At the LAK on r2SCAN geometries level, F-43m InSb containing 2.3×10²⁰ cm⁻³ of C_Sb defects (1.56% of Sb sites) (non-SOC calculation, ordered array of charge-neutral dopants, undoped r2SCAN+rVV10 cell parameters) (remark: not checked against measurements) shows a Fermi energy below the valence band edge for jellium doping of the pure host to the same hole density of 0.126 eV.
At the TASK on r2SCAN geometries level, F-43m AlSb containing 2.7×10²⁰ cm⁻³ of Si_Sb defects (1.56% of Sb sites) (non-SOC calculation, ordered array of charge-neutral dopants, undoped r2SCAN+rVV10 cell parameters) (remark: not checked against measurements) shows a depth of the Fermi level below the VBM of 0.113 eV and a depth of EF below the CB edge of 2.170 eV.
At the LAK on r2SCAN geometries level, zinc-doped GaAlAs₂ (P-4m2) containing 6.8×10²⁰ cm⁻³ of substitutional Zn_Ga (6.25% of that sublattice) (long-range-ordered alloy, regularly spaced neutral dopants, constrained to the pristine r2SCAN cell, no SO coupling) (remark: not checked against measurements) shows an EF depth below EV (undoped host in the RBA, same hole density p) of 0.185 eV and a N(EF) of the undoped host with rigid bands at the same hole concentration of 5.9e+21 per eV per cm³.
At the HSE06 on r2SCAN+rVV10 geometries level, γ-InSe (R3m) with 3.12 at.% of the Se sublattice occupied by As (5.3×10^20 cm^-3) (bulk van der Waals crystal, ordered neutral dopants on the site next to 3 In in the layer's lower half along z, lattice fixed at undoped-host r2SCAN+rVV10 values, 3m site, without spin-orbit coupling) (remark: not checked against measurements; another form is close in energy, and other methods may prefer it) shows a Fermi energy below the valence band edge for jellium doping of the pure host to the same hole density of 0.333 eV.
According to LAK on r2SCAN geometries, heavily germanium-doped BAs (F-43m, 1.1×10²¹ dopant atoms/cm³ on 3.12% of the arsenic sites) (non-SOC calculation, ordered array of neutral impurities, host at its undoped r2SCAN lattice constants) (remark: not checked against measurements) has a Fermi energy below the valence band edge for jellium doping of the pure host to the same hole density of 0.385 eV.
At the r²SCAN level, GaAlAs2 (P-4m2) with Be on 6.25% of the Ga sites (6.8×10²⁰ cm⁻³) (ordered alloy, periodic array of neutral dopants, at the undoped r2SCAN lattice, no spin-orbit coupling) (remark: not checked against measurements) shows a Fermi energy below the valence band edge for jellium doping of the pure host to the same hole density of 0.185 eV.
According to LAK on r2SCAN geometries, heavily copper-doped ZnTe (F-43m, 1.1×10²¹ dopant atoms/cm³ on 6.25% of the zinc sites) (non-SOC calculation, ordered array of charge-neutral dopants, undoped r2SCAN+rVV10 cell parameters) (remark: not checked against measurements) has an EF depth below EV (undoped host in the RBA, same hole density p) of 0.252 eV and a N(EF) of the undoped host with rigid bands at the same hole concentration of 7e+21 per eV per cm³.
According to LAK on r2SCAN geometries, F-43m InSb containing 9.0×10²⁰ cm⁻³ of Zn_In defects (6.25% of In sites) (non-SOC calculation, ordered array of charge-neutral dopants, undoped r2SCAN+rVV10 cell parameters) (remark: not checked against measurements) has an EF depth below EV (undoped host in the RBA, same hole density p) of 0.305 eV and a N(EF) of the undoped host with rigid bands at the same hole concentration of 4.9e+21 per eV per cm³.
At the HSE06 on r2SCAN geometries level, F-43m BAs containing 5.7×10²⁰ cm⁻³ of Ge_As defects (1.56% of As sites) (non-SOC calculation, ordered array of neutral impurities, host at its undoped r2SCAN lattice constants) (remark: not checked against measurements) shows a Fermi energy below the valence band edge for jellium doping of the pure host to the same hole density of 0.253 eV.
According to r²SCAN, Si (Fd-3m) with In on 0.781% of the Si sites (3.9×10²⁰ cm⁻³) (periodic array of neutral dopants, at the undoped r2SCAN lattice, no spin-orbit coupling) (remark: not checked against measurements) has a Fermi energy below the valence band edge for jellium doping of the pure host to the same hole density of 0.164 eV.
According to TASK on r2SCAN geometries, silicon-doped GaAlAs₂ (P-4m2) containing 6.8×10²⁰ cm⁻³ of substitutional Si_As (3.12% of that sublattice) (long-range-ordered alloy, regularly spaced neutral dopants, constrained to the pristine r2SCAN cell, no SO coupling) (remark: not checked against measurements) has a Fermi energy below the valence band edge for jellium doping of the pure host to the same hole density of 0.192 eV.
At the LAK on r2SCAN geometries level, cadmium-doped GaAlAs₂ (P-4m2) containing 3.4×10²⁰ cm⁻³ of substitutional Cd_Ga (3.12% of that sublattice) (long-range-ordered alloy, regularly spaced neutral dopants, constrained to the pristine r2SCAN cell, no SO coupling) (remark: not checked against measurements) shows a depth of the Fermi level below the VBM of 0.109 eV and a depth of EF below the CB edge of 1.867 eV.
At the TASK on r2SCAN geometries level, heavily magnesium-doped BP (F-43m, 1.3×10²¹ dopant atoms/cm³ on 3.12% of the boron sites) (non-SOC calculation, ordered array of neutral impurities, host at its undoped r2SCAN lattice constants) (remark: not checked against measurements) shows an EF depth below EV (undoped host in the RBA, same hole density p) of 0.405 eV and a N(EF) of the undoped host with rigid bands at the same hole concentration of 5.2e+21 per eV per cm³.
At the r²SCAN level, heavily magnesium-doped SiGe (F-43m, 1.5×10²¹ dopant atoms/cm³ on 6.25% of the silicon sites) (long-range-ordered alloy, regularly spaced neutral dopants, constrained to the pristine r2SCAN cell, no SO coupling) (remark: not checked against measurements) shows an EF depth below EV (undoped host in the RBA, same hole density p) of 0.673 eV and a N(EF) of the undoped host with rigid bands at the same hole concentration of 7.8e+21 per eV per cm³.
According to LAK on r2SCAN geometries, InSb (F-43m) with Ge on 6.25% of the Sb sites (9.0×10²⁰ cm⁻³) (periodic array of neutral dopants, at the undoped r2SCAN+rVV10 lattice, no spin-orbit coupling) (remark: not checked against measurements) has an EF depth below EV (undoped host in the RBA, same hole density p) of 0.305 eV and a N(EF) of the undoped host with rigid bands at the same hole concentration of 4.9e+21 per eV per cm³.
At the LAK on r2SCAN geometries level, magnesium-doped GaAlAs₂ (P-4m2) containing 3.4×10²⁰ cm⁻³ of substitutional Mg_Al (3.12% of that sublattice) (long-range-ordered alloy, regularly spaced neutral dopants, constrained to the pristine r2SCAN cell, no SO coupling) (remark: not checked against measurements) shows a depth of the Fermi level below the VBM of 0.113 eV and a depth of EF below the CB edge of 1.891 eV.